Simulation summary

Q: What does PBEsol give for Te-doped anatase TiO$_{2}$ (1 Te replacing Ti per 16 f.u.) (stress-free, space group P-4m2) (remark: not checked against measurements; functionals give different space groups)?
A: The lowest zone-centre optical mode frequency (48-atom cell, LO–TO splitting neglected) is 55 cm⁻¹ and the highest optical phonon frequency at q = 0 (48-atom cell, no non-analytical correction) is 797 cm⁻¹.

Q: What does r2SCAN+rVV10 give for the reaction Si-O + HF → Si-F + H-O of one molecule with one Si-O bond in amorphous Al2SiO5 (at one 1.63 Å bond picked as typical, with the attacked Si bonded to 4 O, and the leaving O to 2 Si at an angle of 170° to the bond, at the transition state) (remark: a learned potential made the glass; other bonds change too; the highest of 2 saddles)?
A: The QTAIM charge of the attacked Si center is 3.24 e, the Bader effective charge of the departing O atom is -1.49 e, the Bader charge of the fluorine from the molecule is -0.86 e and the Bader charge q(H) of the transferred atom is 0.66 e.

Q: What does a mean-field microkinetic model on optB88-vdW//rev-vdW-DF2 (worse than guessing on published processes) give for thermal ALD of RhSi on Si-terminated MnP-type RhSi(011) (axes b < a < c) from Rh(CH2CHCH2)(CO)2, then SiH3N(CH3)2 (doses: 10 Pa for 2 s then 100 Pa for 10 s, with 5 s purges) (remark: this model missed its lab check; growth from the precursor alone may be false; the model has no sink for the precursor's carbon, so any that stays limits growth; unlimited, CVD-like growth from an endless supply of gas, with solid C favoured)?
A: The net growth per cycle (GPC) of Rh at 400 °C is 17 atoms/nm² and the net growth per cycle (GPC) of Si at 400 °C is 23 atoms/nm².

Q: What does LDA on r2SCAN+rVV10 geometries give for a tetragonal PbTiO$_{3}$(001) thin film (space group P4mm) with platinum (001) top and bottom electrodes shorted together (21 cation planes thick, ending in PbO, fcc Pt strained to fit the film, abrupt single-domain model) (remark: not checked against measurements)?
A: The out-of-plane internal field E$_{int}$ in the film (positive if parallel to the polarization) is -0.8 MV/cm.

Q: What does LAK + Boltzmann transport with a constant mean free path give for PdHg (P2$_{1}$3) (r2SCAN structure) (remark: the same calculation in r2SCAN missed its lab check)?
A: The ordinary R$_{H}$ at 295 K (low-field limit, negative if electron-like) is -1.78 ×10⁻¹⁰ m³/C.

Task: estimate the optB88-vdW//r2SCAN+rVV10 result for the reaction HfCp(NMe2)3 → C11H22HfN3* + H* (by C-H scission; HfCp(NMe2)3 = (cyclopentadienyl)tris(dimethylamido)hafnium) at a full inhibitor layer of trimethylamine (bound by NMe3 → C3H8N* + ½ H2; 3.4 per nm²) on bare W(110) surface (1.48 nm² cell) (remark: not checked against measurements; a product has no bond to the surface, and might desorb; the inhibitors move aside, over an unknown barrier).
Answer: reaction energy to the adsorbed products, relative to the separated reactants 0.48 eV

Q: What does transition-state theory with Eckart tunneling on CCSD(T)//ωB97X-D3(BJ) give for the gas-phase reaction of Ru(CH$_{2}$CHCHCH$_{2}$)(CO)$_{2}$ with SiH$_{4}$ giving the oxidative-addition product RuH(CH$_{2}$CHCHCH$_{2}$)(SiH$_{3}$)(CO)$_{2}$ (remark: the same calculation in ωB97M-V missed its lab check on rates; in ωB97M-V at 300 °C it's limited by collisions, so only an upper bound; a far lower saddle may exist; overstated, as the saddle lies below the reactants; may be far slower at low pressure; its basis overbinds saddles with such heavy atoms, so the barrier is probably too low)?
A: The log10(k$_{∞}$/cm³ molecule⁻¹ s⁻¹) at 100 °C is -9.4, the log10(k$_{∞}$/cm³ molecule⁻¹ s⁻¹) at 200 °C is -9.3, the log10(k$_{∞}$/cm³ molecule⁻¹ s⁻¹) at 300 °C is -9.3 and the log10(k$_{∞}$/cm³ molecule⁻¹ s⁻¹) at 400 °C is -9.3.

Q: What does HSE06 give for a Si atom (bonded to 4 C at 1.88 to 1.89 Å; 6.4 Å into the 4H-SiC from the interface at the C face (000-1) of 4H-SiC) in a stack of SiO$_{2}$ on the {0001} faces of 4H-SiC (structural model 3) (remark: one small model of the interface)?
A: The IAO-derived net atomic charge q(Si) in the ground state is 1.07 e.